SevenNet-0 (machine-learned potential) predicts that F substituting for O in Pb2OClI (C2/m) (1 in 6) has a substitution energy E_sub of -1.00 eV.

DFT-PBEsol predicts that Ta₃S₅ (P1, no. 1) has a formation enthalpy of -1.21 eV per atom.

r²SCAN+D3(BJ)-ATM gives a neutral Nb vacancy in K2NbCl6 (P4/mnc) (36-atom cell, from the pure elements) (remark: doubtful: it includes the strain energy of another functional's geometry) an energy of formation of 5.65 eV.

PET-MAD-S 1.6+D3(BJ) (machine-learned potential) gives ZrTeS4 (C2/m) a G_Hill of 20.98 GPa, a Young's modulus (Voigt–Reuss–Hill average) of 51.56 GPa and a ν_VRH of 0.229.

DFT-HSE06 gives the (001) surface of CsTlF2 (C2/m) (10.8 Å film) a computed direct gap Eg,dir of 4.835 eV.

r²SCAN+SOC gives a Sn-on-In substitution (Sn_In) (4-fold site) in Sr₂Pd₂In₃ (C2/m, no. 12) (1 in 12) (remark: doubtful: it includes the strain energy of another functional's geometry) a substitution energy E_sub of -0.20 eV.

mBJ gives LiNbO3-type MgTiO₃ a computed largest energy gap near the Fermi level of 4.272 eV and a computed energy separation between the highest filled and lowest empty states of 4.272 eV. In experiments on MgTiO3 (geikielite, R-3), the band gap is 3.7 eV.

DFT (LDA) predicts that the (001) face of Ta₃Al₂C (P4₁32, no. 213) (5.3 Å film) has a work function of 3.86 eV.

DD-RSH-CAM gives a Ga-on-Zn substitution (Ga_Zn) in stannite Cu₂ZnSiS₄ (I-42m, no. 121) (1 in 4) (remark: doubtful) a net spin magnetization integrated over the cell of 0.500 μB and a highest spin magnetic moment among all atomic sites of 0.158 μB.

DFT-r2SCAN gives Ru2ZnAl3 (P4/mmm) an electronic density of states near the Fermi level (within about 0.2 eV) of 0.258 states/eV per atom.

PET-OMat-S (machine-learned potential) gives YAgTeS (Cmm2, no. 35) a G_Hill of 17.01 GPa, a Young's modulus (Voigt–Reuss–Hill average) of 45.79 GPa, a frequency of the highest optical mode at Γ in the computed cell of 280.2 1/cm, a mixing enthalpy with respect to P-421m YAgS₂ and P-421m YAgTe₂ of 35.37 meV atom⁻¹, a ν_VRH of 0.346 and a polycrystalline longitudinal sound velocity of 3.533 km/s.

DFT-HSE06 gives a Cu-on-Pt substitution (Cu_Pt) in La₃IrPt (C2/m, no. 12) (1 in 6) a substitution energy E_sub of 2.45 eV.